GdCoSi<sub>3</sub> (space group Fmm2, No. 42) by PBEsol+U -> net magnetization 1.4 μB per atom
FePdP(100) surface (space group P4/nmm, No. 129), d<sub>slab</sub> = 7.2 Å by LDA -> net magnetization 0.6 μB per atom
NiMoO<sub>4</sub>(110) surface (space group Cmcm, No. 63), d<sub>slab</sub> = 9.4 Å by r2SCAN+rVV10 (remark: doubtful: the run may have ended in a false, metastable or unconverged electronic or spin state) -> net magnetization 0.5 μB per atom
IrPt<sub>3</sub>Ni<sub>3</sub> (space group R-3, No. 148) by HSE06 -> net magnetization 0.8 μB per atom
MoIr<sub>2</sub>Co (space group I4/mmm, No. 139) by r²SCAN -> net magnetization 0.5 μB per atom
A-type Tb<sub>2</sub>O<sub>3</sub> by rMS-RPBEl -> net magnetization 2.4 μB per atom
CsCrSe<sub>2</sub>(11-20) surface (space group R-3m, No. 166), d<sub>slab</sub> = 7.7 Å by r2SCAN+rVV10 -> net magnetization 0.8 μB per atom
RbMgMnCl<sub>6</sub>(100) surface (space group C2, No. 5), d<sub>slab</sub> = 9.8 Å by HSEsol -> net magnetization 0.4 μB per atom
Co<sub>3</sub>Si(001) surface (space group Cmcm, No. 63), d<sub>slab</sub> = 5.5 Å by PBEsol -> net magnetization 0.8 μB per atom
CsMnInCl<sub>6</sub>(11-20) surface (space group P312, No. 149), d<sub>slab</sub> = 13.1 Å by r2SCAN+rVV10 -> net magnetization 0.6 μB per atom
PuI<sub>3</sub> (space group Cmcm, No. 63), 2D slab, number of layers: 1 by LDA+U -> net magnetization 1.2 μB per atom
Ni<sub>8</sub>Sb (space group I4/mmm, No. 139) by vdW-DF-C09 -> net magnetization 0.2 μB per atom